Calculated properties

When the point defect V_{As}× (site 3 of 4) in AlGa₂PAs₂ (space group C2, No. 5) (48-atom cell) is calculated with PBEsol+D3 (remark: doubtful: the moment doesn't fit the electron count, so bands are partly filled on this k-mesh), the net μ_spin per cell is 0.736 μB and the maximum local spin moment is 0.236 μB.
When the point defect Mn_{V} in WV₂ (space group Fd-3m, No. 227) (1 in 16) is calculated with PET-OMat-S (machine-learned potential), the energy of substitution is -0.20 eV.
When the point defect V_{O}× (site 3 of 3) in gallium oxide (space group R3m, No. 160) (35-atom cell, Ga-rich) is calculated with PBEsol, the formation energy E_f is 1.78 eV.
When Ni₂Y₃Si₂(100) surface (space group Immm, No. 71) (6.0 Å film) is calculated with r2SCAN, the γ_surf is 1.57 J/m2.
When NaKRbSb (space group F-43m, No. 216) is calculated with PBEsol, the effective mass of electrons is 0.09 m₀.
We ran MS1 on the point defect Ag_{Hg} in HgSrO₂ (space group R-3m, No. 166) (1 in 7) (remark: doubtful: it includes the strain energy of another functional's geometry) and found that its energy of substitution is 1.69 eV.
We ran HSE06 on CuAgW(110) surface (space group I4mm, No. 107) (13.5 Å film) and found that its work function Φ is 4.31 eV.
When Ag₂KSbSe₄(100) surface (space group I-42m, No. 121) (17.5 Å film) is calculated with HSE06, the distance between the top and bottom atomic planes of the slab is 17.37 angstrom and the minimum nearest-neighbour distance is 2.476 angstrom.
When In₂Ni₆N(111) surface (space group Fm-3m, No. 225) (13.0 Å film) is calculated with r2SCAN, the work function Φ is 4.84 eV.
When GeSiCSn (space group Pmm2, No. 25) is calculated with MACE-MPA-0 (machine-learned potential), the ΔH_f is 0.40 eV atom⁻¹.
We ran MS-PBEl on Bi₂Ni₄Sb₂AsP₃ (space group P1, No. 1) (remark: doubtful: it includes the strain energy of another functional's geometry) and found that its mixing energy relative to Ni₂BiSbAs₂ and Ni₂BiSbP₂ in the P21 structure is 6.374 meV/atom.
We ran r2SCAN on a (001) slab of AlY (about 11 Å thick, with Si for the outermost Al) and found that its mean density of states in a window of roughly ±0.2 eV centred on E_F is 0.800 states/eV per atom.